First-principles data

In2Al4N3As3 [P3m1], on the lattice of Ga2Al4N3As3
functional: DFT-LDA
density of states within about 0.4 eV of the Fermi level: 0.105 states/eV per atom

ordered YCo2Si0.5Ge0.5As [Amm2]
functional: optB86b-vdW
density of states within about 0.4 eV of the Fermi level: 0.651 states/eV per atom
spin polarisation near the Fermi level: 10.63 %
largest spin moment on one atom: 0.588 μB

Ge6SiC [Pm]
functional: r2SCAN meta-GGA
density of states within about 0.4 eV of the Fermi level: 0.121 states/eV per atom

intermetallic Bi4PdRh [P2/m]
functional: HSE06 hybrid DFT
density of states within about 0.4 eV of the Fermi level: 0.236 states/eV per atom
highest zone-centre vibration of the computed cell: 127.0 cm⁻¹

intermetallic Sr3Zn [P4/mmm]
functional: r²SCAN+SOC
density of states within about 0.4 eV of the Fermi level: 0.960 states/eV per atom

intermetallic Ba6NaCd2In3 [Immm], (010) biaxial strain, ε = +2%
functional: DFT (PBEsol)
density of states within about 0.4 eV of the Fermi level: 0.812 states/eV per atom
energy relative to the unstrained cell: 3.392 meV/atom
mean in-plane stress, positive in tension: 0.681 GPa

strontium ruthenium germanide (SrRu2Ge2) [I4/mmm]
functional: HISS
density of states within about 0.4 eV of the Fermi level: 0.161 states/eV per atom

ordered Ca2Ta0.5Nb0.5P3 [C2]
functional: optB88-vdW
density of states within about 0.4 eV of the Fermi level: 0.164 states/eV per atom

famatinite (Cu3SbS4)
functional: r2SCAN meta-GGA
density of states within about 0.4 eV of the Fermi level: 0.240 states/eV per atom

Pb5Si3 [Amm2]
functional: HSE06 hybrid DFT
density of states within about 0.4 eV of the Fermi level: 0.361 states/eV per atom

Sr3Hf3Sb2P4 [P-1], on the lattice of Ba3Hf3Sb2P4
functional: WC
density of states within about 0.4 eV of the Fermi level: 0.235 states/eV per atom

HfZr3C4 [Pm-3m]
functional: vdW-DF-cx
density of states within about 0.4 eV of the Fermi level: 0.154 states/eV per atom